Crystal; Space group; Case; Method; Result
OsTaO6(1 0 0) surface; Fm-3m; -; r2SCAN meta-GGA; energy of hydrogen adsorption with the regularized-restored SCAN (r²SCAN) functional -0.89 eV
Co8NiCu6(0001) surface; P-3m1; slab: large; r2SCAN meta-GGA; "energy of hydrogen adsorption with the regularized-restored SCAN (r²SCAN) functional -0.30 eV; energy of sulfur adsorption with the regularized-restored SCAN (r²SCAN) functional -1.25 eV; E_ads(H) − E_ads(S) (r2SCAN) 0.94 eV"
Ir5Pt6Cu4(0001) surface; P-3m1; slab: large; r2SCAN meta-GGA; "energy of hydrogen adsorption with the regularized-restored SCAN (r²SCAN) functional -0.37 eV; energy of adsorption of OOH (r²SCAN meta-GGA) 4.37 eV; r²SCAN adsorption energy difference ΔE_H − ΔE_OOH -4.74 eV"
Zr6Os4Hg3(0 0 1) surface; I4/mmm; slab: large; r2SCAN meta-GGA; energy of hydrogen adsorption with the regularized-restored SCAN (r²SCAN) functional 0.49 eV